DFT results

When Rh_i in monoclinic HfO2 (P2_1/c, #14) (total magnetic moment 0 μB for q = +3 and 1 μB for q = +2) is calculated with DD-r²SCAN (remark: a lower electronic state was found; from an extrapolated curve; such barriers missed their lab check, and real ones can be far lower), the Eb,n (classical, CC diagram, q = +3 before capture) is 1.26 eV.
We ran r2SCAN on Au_Si in 4H-CSi (P6_3mc, #186) (at the h site of Si, total magnetic moment 3 μ_B for q = 0 and 2 μ_B for q = -1) (remark: from an extrapolated curve; such barriers missed their lab check, and real ones can be far lower) and found that its Eb,n (classical, CC diagram, q = 0 before capture) is 1.22 eV.
We ran HISS on Au_Si-C_Si in Si (total magnetic moment 1 μB for q = 0 and 2 μB for q = -1) (remark: the spin is unsure; such barriers missed their lab check, and real ones can be far lower) and found that its Eb,n (classical, CC diagram, q = 0 before capture) is 0.55 eV, its non-radiative electron-capture barrier by Marcus theory, starting from charge state 0 is 0.58 eV and its Marcus barrier for hole capture in charge state -1 is 0.66 eV.
When V_Si in α-quartz O2Si (P3_221, #154) (spin-polarized, total moment 0 μB at charge state 0 and 1 μB at charge state -1, not the lowest-energy structure but a metastable one at charge state -1) is calculated with HISS (remark: a lower electronic state was found; one charge is never the lowest (negative U); one vibration describes it poorly; such barriers missed their lab check, and real ones can be far lower), the height of the crossing point above the initial-state minimum in the configuration coordinate diagram, hole capture at q = -1 is 0.23 eV.